crystal & space group & system & method & remark & result \\
\hline
clean Mo(110) & - & loss peak (mostly the wag of CH2 bonded to C and three Mo) in the infrared difference spectrum (after less before, reacting groups only, field normal to the surface, 20 cm-1 line width) of the step Et* → CH2=CH2* + H* (earlier: Et is adsorbed alone), A$_{cell}$ = 1.1 nm² & r²SCAN+rVV10 & not checked against measurements; the product may have lower forms & loss of infrared intensity per cell, expressed as that of a single line of equal height 1.4 km/mol \\
gaseous Rh(Me-amd)(C2H4)2 & - & name: (N,N'-dimethylacetamidinato)bis(ethylene)rhodium & binary-encounter-Bethe (BEB) theory on Hartree-Fock orbitals with an ωB97M-V threshold & not checked against measurements & total electron-impact ionization cross section Q$_{ion}$(8 eV) 0.162 Å²; total electron-impact ionization cross section Q$_{ion}$(10 eV) 0.883 Å² \\
MoCl$_5$ + SiI$_3$ → MoCl$_4$ + SiClI$_3$ reaction with all species adsorbed on Si-terminated Mo$_5$Si$_3$(110) & - & - & RPBE//rev-vdW-DF2 & this method puts whole depositions too far uphill; a bond is so stretched that an adsorbate may be little more than its pieces & energy of reaction with all species adsorbed separately -1.06 eV \\
the reaction Rh(CH2CHCH2)* + H* → Rh* + CH3CHCH2* on Rh(100) & - & - & optB88-vdW//rev-vdW-DF2 & this method puts whole depositions too far uphill & energy of reaction with all species adsorbed separately 0.26 eV \\
Pca2₁ Hf$_{0.25}$Zr$_{0.75}$O$_2$ with 6.25% Ga on cation sites, compensated by vacancies on 1.56% of O sites & - & stress-free, single Zr$_{23}$Hf$_7$Ga$_2$O$_{63}$ special quasirandom structure, collective polarization reversal through the nonpolar tetragonal intermediate & r²SCAN+rVV10 & not checked against measurements; the reversed state isn't stable & barrier to reach the tetragonal phase 16.1 meV per formula unit \\
amorphous multicomponent oxide with In, Ga and Zn cations in a mole ratio of 1:3:6 & - & Zn atom (bonded to 5 O; 3.55 Å from the defect) at interstitial H (charge -1; as a hydroxyl; nearest metals Ga at 2.5 Å, Zn at 2.7 Å, Ga at 2.8 Å, Zn at 2.9 Å and In at 2.9 Å) & r²SCAN & such values missed their lab check; a learned potential made the glass; metals trap two of the electrons, and in HSE06 such forms are almost never as stable as charge +1; includes a lasting rearrangement of the glass & QCC C_Q for Zn-67 -13.2 MHz; EFG asymmetry parameter η 0.77 \\
monoclinic HfO$_2$ & P2$_1$/c, #14 & Al$_{\mathrm{Hf}}$-Sc$_{\mathrm{Hf}}$ associate, charge -1, spin 1/2, about C1 symmetry, nucleus: Al with 6 O at 1.84 to 2.18 Å, part of the defect, 1.87 Å from the atom with the most spin & r²SCAN on HSE06 geometries & this charge is never the stable one & aluminum-27 nuclear quadrupole coupling eQV_zz/h -4.33 MHz; Voronoi spin population of the atom -0.005 electrons \\
bare (110) surface of rutile SnO$_2$ & - & etch step *SnBr + HBr(g) → *SnBr-Br + H (on 1 O) (HBr splitting its H-Br bond; once the site has reacted with 1 HBr), 1.29 nm² slab model & r²SCAN+rVV10 & sensitive to the slab's thickness; the saddle covers only a later part of the step & Δμ$_⊥$ per cell (initial surface → TS, outward positive) 0.13 e Å \\
a free-standing (100) film of 6 cation layers cut from polar orthorhombic (Pca21) ZrO2 & - & polar axis c, 1×2 cell, bare, doped with 1 N for O and 1 F for O per 51 Å² cell, dopants in the second cation layer & LDA on r²SCAN+rVV10 geometries & not checked against measurements; the doped film is only metastable & solution energy of N taking up HF and NH$_3$ and giving off H$_2$O 1.673 eV per N; E$_{vac}$ offset change vs. undoped film (dopant-side face − far face) -0.30 eV \\
zincblende SiGe & - & B$_{\mathrm{Ge}}$-P$_{\mathrm{Ge}}$ associate, an ordered alloy, charge 0, Cs symmetry, local vibrational mode: the highest of 10 & HSE06 at r²SCAN's lattice & - & vibrational wavenumber in the harmonic approximation using a cell with 64 sites and a single k point 633 cm⁻¹ \\
HfZrO$_4$ (hafnium zirconium oxide) & Pc, #7 & Sc$_{\mathrm{Hf}}$-V$_{\mathrm{O}}$ associate, polar orthorhombic phase, Hf and Zr in alternate (001) planes, charge +2, spin 1/2, on the O site with 2 Hf and 1 Zr at a mean 2.11 Å, about C1 symmetry, nucleus: Sc with 6 O at 2.05 to 2.24 Å, part of the defect, 2.24 Å from the atom with the most spin & DD-PBE0 on HSE06 geometries & - & Voronoi spin population of the atom -0.008 electrons \\
hydroxylated bixbyite Y2O3(111), with 3.1 bridging OH per nm² & - & etch step HF(g) → F (on 1 Y) + H (on 1 O) (HF splitting its H-F bond, starting over Y and O), A = 1.94 nm² per surface cell & r²SCAN+rVV10 & - & zero-point vibrational energy correction to the reaction energy, separated reactants to product 0.09 eV \\
amorphous multicomponent oxide with In, Ga and Zn cations in a mole ratio of 1:1:2 & - & O atom (bonded to 1 In, 1 Ga and 1 Zn; 2.98 Å from the defect) at interstitial H (charge -1; as H on metal; nearest metals Zn at 1.7 Å, In at 2.0 Å, In at 2.8 Å, Zn at 3.1 Å and Ga at 3.4 Å) & r²SCAN & such values missed their lab check; a learned potential made the glass; usually not the lowest form at this charge & ¹⁷O C_Q 5.44 MHz; EFG asymmetry parameter η 0.72 \\
clean Pt(111) & - & C atom (bonded to O and 2 C) of intact adsorbed acetylacetone (enol), coverage = 0.94/nm2 & RPBE ΔSCF on r²SCAN+rVV10 geometries & not checked against measurements & core-level C 1s binding-energy shift (relative to C bonded to O and 2 C in gaseous Hacac, 1.31, 1.38 and 1.49 Å from its heavy neighbours, after adding the adsorbate-free surface's work function) -1.47 eV \\
the gas-phase oxidative addition Cu(acac) + CH3OH → CuH(CH3O)(acac) & - & acac: acetylacetonate & ωB97M-V//ωB97X-D3(BJ) & this method missed its lab check on activation energies; the saddle lies below the product & 298 K activation enthalpy for the singlet channel measured from the separated-reactant asymptote 110.7 kJ/mol \\
glassy SiO_x at x = 1.5 (Si$_{44}$O$_{66}$ structural model) & - & reaction Si-O + HCl → Si-Cl + H-O of one molecule with one Si-O bond, at a typical bond of length 1.63 Å, where the Si under attack has 3 O and 1 Si neighbors and the departing O has 2 Si, at 146° to the bond & rev-vdW-DF2 on r²SCAN+rVV10 geometries & barely checked against measurements; the glass is a bond-switching model; probably about 0.2 eV too low, to judge by coupled cluster on molecules; the attacked bond doesn't fully break & TS energy (relative to the isolated molecule and bare glass) 1.29 eV; activation barrier ΔE‡ referenced to the molecule's most stable precursor state at the bond 1.02 eV \\